| Formula | Symmetry | System | Method | Remark | Result |
|---|---|---|---|---|---|
| bulk ZnSe (F-43m) in which Br substitutes for 6.25% of the Se (N_Br = 1.4×10²¹ cm⁻³) | - | periodic dopants in the neutral charge state, lattice vectors of the r2SCAN-relaxed undoped host, spin-orbit effects omitted | LAK on r2SCAN geometries | not checked against measurements | Fermi level above the conduction band edge (undoped host with as many electrons in rigid bands) 1.238 eV; density of states at the Fermi level (undoped host with as many electrons in rigid bands) 6.2e+21 per eV per cm³ |
| short-circuited Hf(0001)/Pca2_1-ZrO$_{2}$(001)/Hf(0001) heterostructure | - | 8 cation planes thick, hcp Hf strained to fit the film, abrupt single-domain model, polarization counted from cubic fluorite, planes counted from the interface that the polarization points away from | r2SCAN+rVV10 | not checked against measurements | out-of-plane polar cation-anion offset in cation plane 2 0.27 Å; out-of-plane polar cation-anion offset in cation plane 3 0.28 Å; out-of-plane polar cation-anion offset in cation plane 4 0.28 Å; out-of-plane polar cation-anion offset in cation plane 5 0.28 Å; out-of-plane polar cation-anion offset in cation plane 6 0.27 Å; out-of-plane polar cation-anion offset in cation plane 7 0.19 Å |
| amorphous In-Ga-Zn-O (In:Ga:Zn = 2:3:1) | - | Ga atom (bonded to 4 O at 1.79 to 1.95 Å), non-defective cell, melt-quench realization 8 | HSE06 on r2SCAN geometries | such values missed their lab check; a learned potential made the glass | quadrupole coupling C_Q of ⁷¹Ga -31.3 MHz |
| Cl-precovered Ru(0001) (5.9 Cl per nm²) with adsorbed CH$_{3}$CHOH | - | periodic surface cell of 1.02 square nanometres | optB88-vdW//rev-vdW-DF2 | the same calculation in rev-vdW-DF2 missed its lab check on clean surfaces | formation energy (against CH4(g), H2O(g) and H2(g)) 1.29 eV; change in adsorption energy from the clean surface (positive if weaker) 0.04 eV |
| the reaction HCOOH* → HCO* + OH* on Mo(110) precovered with 10.7 O per nm² | - | 1.12 nm² cell | rev-vdW-DF2 | this method missed its lab check on clean surfaces' barriers; the layer has a lower arrangement that the search missed; the barrier may be far too high, as the path may not begin at the reactant's lowest pose; counts from the reactant's rearranged layer; the top may be too high, as its layer is in a higher form than the reactant's | energy of the transition state less that on the clean surface, both relative to the gas 0.78 eV |
| alpha-Ge | - | antimony–vacancy pair ($\mathrm{V_{Ge}}$–$\mathrm{Sb_{Ge}}$), at the measured lattice, charge -1, spin 1, about C3v symmetry, nucleus: Ge with 4 Ge at 2.45 to 2.48 Å, 4.26 Å from the atom with the most spin, mean of 6 alike | DD-PBE0 on HSE06 geometries | the ground state is unsure; probably depends on the cell's size; the isotropic part lacks core polarization | isotropic ⁷³Ge hyperfine coupling a -2.37 MHz; axial ⁷³Ge hyperfine coupling b (A∥ = a + 2b) -0.99 MHz |
| reaction SiH2Cl2* → SiH2Cl* + Cl* on Ni-terminated δ-Ni2Si(100) (axes b < a < c) precovered with 5.7 Cl per nm² | - | periodic surface cell of 1.05 square nanometres | harmonic transition-state theory on RPBE//rev-vdW-DF2 | the barrier may be too high, as the path starts above the reactants' lowest state | log10 of the backward rate constant in s⁻¹ (300 °C, per site at unit coverages) 5.3; log10 of the reaction probability per collision from the gas (300 °C, if the layer doesn't block it) -11.6 |
| gas-phase dissociative ionization e⁻ + Sb(tBu)Cl2 → Sb(tBu)Cl⁺ + Cl + 2 e⁻ | - | - | r2SCAN-D4//ωB97X-D3(BJ) | not checked against measurements | thermochemical threshold energy at 0 K 11.11 eV |
| H interstitial near the HfO$_{2}$/GaN(0001) interface | - | depth 0.1 Å in GaN from interface 2 (N-polar (000$\bar{1}$) GaN/HfO$_{2}$), q = +1: bonded to 1 N, q = -1: bonded to 2 Hf | TASK | one site in one model; the same calculation in HSE06 missed its lab check | transition level above valence band of GaN (+1/-1) 2.47 eV |
| amorphous In-Ga-Zn oxide (In:Ga:Zn = 1:1:2) | - | Zn atom (bonded to 4 O; 3.49 Å from the defect) at an O vacancy holding two H (charge +2; as one H on metal and a hydroxyl; the missing O was bonded to 2 In and 2 Zn; nearest metals Zn at 1.9 Å, In at 2.2 Å, In at 2.5 Å, Zn at 2.6 Å and Ga at 3.3 Å) | r²SCAN | such values missed their lab check; a learned potential made the glass | quadrupole coupling C_Q of ⁶⁷Zn -19.6 MHz; field-gradient asymmetry η 0.45 |
| amorphous In-Ga oxide (In:Ga = 1:5) | - | In atom (bonded to 6 O; 3.87 Å from the defect) at an O vacancy (charge +2; the missing O was bonded to 3 Ga; nearest metals Ga at 1.4 Å, Ga at 2.2 Å, Ga at 2.4 Å, Ga at 3.4 Å and Ga at 3.5 Å) | r²SCAN | not checked against measurements; a learned potential made the glass; the structure isn't a minimum in HSE06; includes a lasting rearrangement of the glass; without the cell's charged background, about 0.2 eV higher per unit of positive charge; with the core hole its sign may differ | initial-state In 1s binding-energy shift (relative to its element's mean in the defect-free film) -0.19 eV; initial-state In 1s binding-energy shift (relative to the same atom without the defect) 0.31 eV |
| uncovered Al(111) surface | - | reaction Et* → CH2=CH2* + H* (ligand's decomposition on a metal; following C2H6 → Et* + H), 1.10 nm² simulation cell | rev-vdW-DF2//r2SCAN+rVV10 | not checked against measurements | reaction energy 1.18 eV; reaction energy (to the product, at the best site found) 0.94 eV |
| wurtzite-type AlN with gallium substituted on 4.17% and gadolinium on 4.17% of the cation sites | - | zero pressure, single Al$_{44}$Ga$_{2}$Gd$_{2}$N$_{48}$ SQS realization, uniform (no nucleation or domain walls) switching through the layered hexagonal structure | LDA | - | spontaneous polarization (half the charge switched along c) 132.6 μC/cm² |
| bare a-InGaZnO$_{4}$ | - | etch step *GaF + HF(g) → *GaF-F + H (on 1 O), where F is shared with In (HF splitting its H-F bond; once the site has reacted with 1 HF), at a site with one Ga that starts bonded to O at 1.87, O at 1.89, O at 1.90, O at 1.94 and F at 2.20 Å, 1.16 nm² cell | rev-vdW-DF2//r2SCAN+rVV10 | not checked against measurements; a barrierless path may exist; a higher saddle may lie on the way; one patch of a glass that a learned potential made; the reference surface relaxed to a lower form; the saddle covers only a later part of the step | activation barrier (from the start of the path) 0.14 eV; transition-state energy (relative to the separated reactants) -0.97 eV; overall barrier (largest rise from any state to a later one) 0.15 eV |
| the aqueous cleavage of the Si-C bond of Si(OH)F2-CH2SiH3 (a cluster model of SiC or SiCO) by water (helped by ethylenediamine) | - | 3 further explicit waters, etchant at 1 mol/L, associative path | PBE0-D3(BJ)/SMD//B3LYP-D4 | this method missed its lab check | Gibbs energy of the reactant complex relative to the separated reactants (25 °C) -16.2 kJ/mol; Gibbs energy of the first transition state relative to the separated reactants (Si-O forms and H transfer, 25 °C) 44.5 kJ/mol; Gibbs energy of the intermediate relative to the separated reactants (adduct, 25 °C) -12.3 kJ/mol; Gibbs energy of the second transition state relative to the separated reactants (Si-C breaks and 2 H transfers, 25 °C) 115.0 kJ/mol; Gibbs energy of the product complex relative to the separated reactants (25 °C) -89.6 kJ/mol |
| silicon (100) (clean p(2×2) buckled-dimer starting surface, added fluorine coverage 13.5 nm⁻²) | - | one impact of a neutral 25 eV Cl atom, θ = 0°, impact point 0.1 Å from the uppermost Si atom, impact parameters 1.30 Å and 1.50 Å to two F atoms at +0.8 Å and +0.6 Å relative to the top, T$_{s}$ = 0 K | RPBE on r2SCAN geometries | not checked against measurements; one trajectory, not a mean | lasting energy change (of the relaxed slab holding the Cl and whatever left it, at rest, over the untouched slab and the free projectile) 0.82 eV |
| unmodified copper (110) | - | ordered monolayer of the carboxylic acid C7H6O2 (R-COOH → RCOO* + ½ H2, R = phenyl), surface density 3.19 molecules per nm², 2 in each cell | rev-vdW-DF2 | not checked against measurements; a thicker slab binds a little more weakly | reaction energy per molecule (from the uncoated surface and the gas, negative if favourable) -1.36 eV; reaction energy per area (from the uncoated surface and the gas, negative if favourable) -4.3 eV/nm² |
| amorphous SiO2 with 4.1 OH per nm² | - | band of the O-C stretch of CH3 bonded to O (the 2nd highest in wavenumber of 3 such; one mode per cell) at the reacting site before the step O-H* + O-Hf(OMe)3* → (O)2Hf(OMe)2* + MeOH (earlier: Hf(OMe)4 monomer binds at O-H and loses OMe as MeOH), 1.5 nm² cell | r2SCAN+rVV10 | not checked against measurements; one small patch, and a learned potential made the glass | infrared intensity (per cell, field normal to the surface) 42 km/mol |
| short-circuited Mo(110)/Pca2_1-HfO$_{2}$(001)/Mo(110) heterostructure | - | 8 cation planes thick, bcc Mo strained to fit the film, abrupt single-domain model, polarization counted from cubic fluorite, with 1/2 O added and 1/2 H added for each outermost cation at its top interface, polarized away from the top interface | LDA on r2SCAN+rVV10 geometries | not checked against measurements | shift of the top interface's electron barrier from the stoichiometric interface's -0.02 eV |
| Al(N(CH3)2)2(iPr-amd) adsorbed on Al/Cu-terminated θ-CuAl2(101) | - | iPr-amd: N,N'-diisopropylacetamidinate | RPBE//rev-vdW-DF2 | the same calculation in rev-vdW-DF2 missed its lab check | adsorption energy (negative if bound) 0.20 eV; formation energy (against Al(s), CH4(g), NH3(g) and H2(g)) 11.93 eV |
| reaction Hf(cyclo[CCHCHCHCH])(CH3)2(Cp)* → Hf(CH3)2(Cp)* + cyclo[CCHCHCHCH]* on Hf/N-terminated HfN(100) | - | - | rev-vdW-DF2 | a much lower path may exist | Hf-C distance in the transition state (breaking bond) 2.46 Å; magnitude of the transition state's imaginary frequency (rigid slab) 29 cm-1; net Bader charge on the adsorbate in the transition state -1.05 e; zero-point correction to the forward barrier -0.01 eV |
| elementary step SiH$_{3}$Cl* → SiH$_{2}$Cl* + H* on the F-precovered (5.1 per nm²) Si-terminated IrSi(011) surface, axes b < a < c | - | periodic surface cell of 1.57 square nanometres | r2SCAN+rVV10//rev-vdW-DF2 | not checked against measurements; it may split as it lands | reaction energy (each species adsorbed separately) -1.52 eV |
| AlN(10$\bar{1}$0) slab with a single H adsorbed on every top-layer N and a single NH$_{2}$ on every top-layer Al | - | band of the Hf-N stretch of NH2 bonded to Hf (mixed with the antisymmetric Al-N stretch of NH bonded to three Al; one mode per cell) at the reacting site before the step N-H* + N-Hf(NH2)3* → (N)2Hf(NH2)2* + NH3 (earlier: HfCl4 binds at N-H and loses Cl as HCl, then NH3 replaces the grafted group's Cl with NH2, releasing HCl (three times)), slab model with a cell area of 0.9 nm² | rev-vdW-DF2 | - | mean length of the stretching bonds 2.098 Å |
| tetragonal rutile SnO$_{2}$ | - | substitutional fluorine impurity at the oxygen site neighboring a substitutional aluminum impurity at the tin site ($\mathrm{F_{O}}$–$\mathrm{Al_{Sn}}$), charge +1, spin 1/2, about Cs symmetry, nucleus: Al with 5 O at 1.85 to 2.04 Å, part of the defect, 2.04 Å from the atom with the most spin | HSE06 | the isotropic part lacks core polarization | isotropic ²⁷Al hyperfine coupling a -16.8 MHz; axial ²⁷Al hyperfine coupling b (A∥ = a + 2b) 0.98 MHz |
| cubic diamond (C) | - | selenium at a substitutional site ($\mathrm{Se_{C}}$), total magnetic moment 1 μB for q = +1 and 0 μB for q = 0 | HSE06 | such values missed their lab check | emission width at 0 K (electron capture at charge +1) 0.32 eV; emission width at 0 K (hole capture at charge 0) 0.34 eV |
| unmodified gold (111) | - | ordered monolayer of the phosphonic acid C11H25O4P (R-PO(OH)2 → RPO3H* + ½ H2, R = 11-hydroxyundecyl), surface density 3.43 molecules per nm², 1 in each cell | rev-vdW-DF2 | not checked against measurements; without the herringbone reconstruction | reaction energy per molecule (from the uncoated surface and the gas, negative if favourable) -1.31 eV; reaction energy per area (from the uncoated surface and the gas, negative if favourable) -4.5 eV/nm²; work function of the uncoated surface 5.46 eV |
| SiH$_{3}$Cl* dissociation to SiH$_{2}$Cl* + H* on the Si-terminated (011) surface of MnP-type RhSi, axes ordered b < a < c, with a precoverage of 12.6 Si per nm² | - | periodic surface cell of 1.58 square nanometres | r2SCAN+rVV10//rev-vdW-DF2 | the same calculation in rev-vdW-DF2 missed its lab check on clean surfaces' barriers; the search may have missed a lower arrangement of the layer | activation barrier from the adsorbed reactant 0.35 eV; reverse activation barrier from the separately adsorbed products 1.29 eV; energy of the transition state relative to the gas-phase reactant -0.02 eV |
| amorphous In-Zn-O with In:Zn = 5:1 | - | In atom (neighbours O at 2.16, 2.16, 2.17, 2.20 and 2.22 Å; H at 1.85 Å; nearest metal Zn at 3.08 Å; 1.85 Å from the defect) at interstitial H (charge -1; as H on metal; nearest metals In at 1.9 Å, In at 1.9 Å, In at 3.1 Å, In at 3.3 Å and Zn at 3.4 Å) | r²SCAN | not checked against measurements; a learned potential made the glass; usually not the lowest form at this charge; without the cell's charged background, about 0.2 eV higher per unit of positive charge; with the core hole its sign may differ | initial-state In 1s binding-energy shift (relative to its element's mean in the defect-free film) -0.16 eV; initial-state In 1s binding-energy shift (relative to the same atom without the defect) -0.37 eV |
| MgZnO2 | Pmc21 | Fe on Zn's site, an ordered alloy | r²SCAN | - | unpaired electrons (charge +1) 5; unpaired electrons (charge 0) 4; local moment on the Fe atom (charge +1, in its PAW sphere) 4.02 μB; local moment on the Fe atom (charge 0, in its PAW sphere) 3.56 μB |
| Al–N bond cleavage in AlCl2(H2O)-NHAl(OH)2(H2O) (a cluster model of AlN) by HCl in aqueous solution | - | 3 more waters included explicitly, 1 mol dm⁻³ etchant with its components already associated, metal first takes up the new ligand | PBE0-D3(BJ)/SMD//B3LYP-D4 | this method missed its lab check; the change with temperature is unreliable; a structure keeps a stray imaginary mode; the metal has fewer neighbors than in many solids, so may react far more easily than its film; the metal may hold too few waters; ωB97M-V's barriers on metals are below measured ones; forms with a further bridge, which can be much lower, were left out | log10 of the Eyring rate per bond in s⁻¹ (80 °C, 1 mol/L of preassociated etchant) 0.8 |
| wurtzite GaN | P63mc | Fe on Ga's site next to P on N's site, charge 0, spin 5/2, about C3v symmetry | r2SCAN on HSE06 geometries | - | net spin on all the Fe atoms 3.86 electrons; net spin on all the Ga atoms 0.17 electrons; net spin on all the N atoms 0.77 electrons; net spin on all the P atoms 0.20 electrons |
| hexagonal La$_{2}$O$_{3}$ | - | substitutional zirconium impurity at the lanthanum site neighboring a substitutional hafnium impurity at the lanthanum site ($\mathrm{Zr_{La}}$–$\mathrm{Hf_{La}}$), lowest-energy configuration for each charge state | HSE06 | not checked against measurements | transition level above valence band (0/-1) 5.01 eV; pressure coefficient of the transition level's height above the valence band (0/-1) -20 meV/GPa; pressure coefficient of the transition level's depth below the conduction band (0/-1) 25 meV/GPa |